{"formula": "CCC(a) → C2(a) + C(a), NbSi2(10-12), Si termination", "xc": "harmonic transition-state theory on rev-vdW-DF2", "remark": "this method missed its lab check on barriers; the saddle has no imaginary mode on a rigid slab; the barrier may be too low, as DFT didn't follow the whole path", "common logarithm of the rate constant of the back reaction in s⁻¹ per site, at 300 °C and unit coverages": 1.9}
{"formula": "α-quartz SiO2", "sg": "P3221", "case": "Li_{i} defect, net spin 0 μB at charge +1 and 1 μB at charge 0", "xc": "DD-r²SCAN", "remark": "one charge is never the lowest (negative U); such values missed their lab check", "vertical optical ionization energy, electron to the conduction band, initial charge state 0 [eV]": 4.64, "vertical emission energy for radiative hole capture at charge state 0 [eV]": 5.94}
{"formula": "Al3Zr", "sg": "I4/mmm", "case": "F_{i} defect, D023 structure", "xc": "LAK + defect scattering theory", "remark": "not checked against measurements", "average residual resistivity per at.% over crystal directions, dilute limit [μΩ cm per at.%]": 25.2}
{"formula": "wurtzite AlN", "sg": "P63mc", "case": "O on N's site next to a vacancy of Al, charge +1, spin 3/2, about Cs symmetry, nucleus: O with 3 Al at 1.83 to 1.84 Å, part of the defect, 3.49 Å from the atom with the most spin", "xc": "HSE06", "remark": "a state with opposed spins is lower; the ground state is unsure", "¹⁷O isotropic hyperfine coupling constant [MHz]": -0.96, "¹⁷O axial hyperfine parameter b with A∥ = a + 2b [MHz]": -0.71, "¹⁷O quadrupole coupling constant [MHz]": 2.93, "asymmetry parameter η": 0.00, "integrated spin magnetization in the atom's Voronoi volume [electrons]": 0.014, "net p-electron spin within the atom's projector augmented-wave sphere [electrons]": 0.010}
{"formula": "Rh(C2H4)2Cp adsorbed on Rh(111) precovered with 5.7 NH per nm²", "case": "1.57 nm² cell", "xc": "rev-vdW-DF2", "remark": "this method missed its lab check on clean surfaces; it binds differently on the clean surface", "ΔE_ads relative to the clean surface (positive = weaker adsorption) [eV]": 0.54}
{"formula": "one Au atom on free-standing monolayer h-BN with a four-atom hole (one N and its three neighbours) whose 6 rim atoms are replaced by O", "case": "where it lands", "xc": "r²SCAN+rVV10", "remark": "this method missed its lab check", "absolute out-of-plane displacement from the sheet mid-plane [Å]": 1.74}
{"formula": "ordered In0.125Al0.875N", "sg": "Cm", "case": "Be_{In} defect, an ordered alloy, with chemical potentials relative to the elements of -1.89 eV for Be and 0 eV for In", "xc": "r²SCAN with HSE06 band edges + a polaron self-interaction correction", "remark": "not checked against measurements", "E_form at the VBM (q = 0) [eV]": 1.27}
{"formula": "V_O–S complex near the a-SiO2/a-InGaZnO4 interface, model 2", "case": "6.6 Å into the amorphous InGaZnO4 from interface 1", "xc": "HISS", "remark": "one site in one model; a metastable level in HSE06; the glass itself may hold the carrier; the same calculation in HSE06 missed its lab check", "(+2/+1) charge transition level above the VBM of amorphous InGaZnO4 [eV]": 3.00}
{"formula": "adsorbate-free Cu(100)", "case": "etch step CH3F(g) → CH3 (on 2 Cu) + F (on 2 Cu) (CH3F breaking its C-F bond), 1.01 nm² cell", "xc": "r²SCAN+rVV10", "Bader charge of the reacting C atom at the transition state [e]": 0.07, "Bader charge of the reacting F atom at the transition state [e]": -0.67}
{"formula": "the gas-phase dissociative ionization e⁻ + GeH3(NHtBu) → GeH2(NHtBu)⁺ + H + 2 e⁻", "xc": "B2GP-PLYP-D3(BJ)//ωB97X-D3(BJ)", "remark": "not checked against measurements", "0 K thermochemical threshold energy [eV]": 9.62}
{"formula": "the gas-phase dissociation Si(nBu)F2⁻ → SiF2 + nBu⁻", "xc": "ωB97M-V//ωB97X-D3(BJ)", "remark": "not checked against measurements", "D(0 K) [eV]": 3.26}
{"formula": "4H-SiC", "case": "Si_{C}–O_{i}, 4H polytype, charge +2, on the C site with 4 Si at 1.88 to 1.90 Å, atom: Si with 1 O at 1.71 Å, 1 C at 2.03 Å and 3 Si at 2.11 to 2.35 Å, part of the defect", "xc": "PBEsol ΔSCF on r²SCAN geometries", "remark": "such values missed their lab check; the frozen core may make Si's shifts 10 to 20% too large", "Si 2p XPS chemical shift vs. the mean of all silicon sites in the defect-free crystal [eV]": 0.66}
{"formula": "aluminum-doped Hf0.5Zr0.5O2 in the polar Pca2_1 phase, Al on 6.25% of cation sites with compensating V_O on 1.56% of O sites", "case": "(111) film at +1% biaxial strain, one quasi-random Hf15Zr15Al2O63 cell", "xc": "HSE06 on r²SCAN+rVV10 geometries", "remark": "not checked against measurements", "calculated band gap (counting any defect levels) [eV]": 5.10}
{"formula": "bare, unpassivated (0001) surface of the α polymorph of Al2O3", "case": "surface Al atom (bonded to 3 O, and to S of the adsorbate; 0.6 Å above the adsorbate-free surface's top heavy atom) beside reacted H2S (split into SH (on Al) and H (on O)), coverage 0.73 per nm²", "xc": "PBEsol ΔSCF on r²SCAN+rVV10 geometries", "remark": "its lab check passed, but had no case like this; its calibration, in a metal, may not carry over; other products may be lower", "Al 2p3/2 core-level binding energy (CLBE, from the surface's pre-adsorption vacuum level, aligned to one measured peak) [eV]": 78.28}
{"formula": "the reaction CHOH* → COH* + H* on Si-terminated hexagonal MoSi2(10-11)", "xc": "rev-vdW-DF2", "remark": "the barrier may be too low, as DFT didn't follow the whole path", "C–H distance in the transition state, breaking bond [Å]": 1.71, "ν‡ (magnitude of the imaginary frequency, fixed slab) [1/cm]": 522, "net Bader charge on the adsorbate in the activated complex [e]": -0.93, "zero-point energy correction to the forward activation energy [eV]": -0.16}
{"formula": "monoclinic HfO2", "sg": "P21/c", "case": "interstitial Ru, in its lowest form at each charge", "xc": "HSE06", "remark": "not checked against measurements", "(+/0) defect level above the top of the valence band [eV]": 3.86, "shift per unit pressure of the (+1/0) defect level measured from the valence band edge, ET − EV [meV/GPa]": 8, "pressure derivative of the (+1/0) level depth below the conduction-band minimum [meV/GPa]": -7}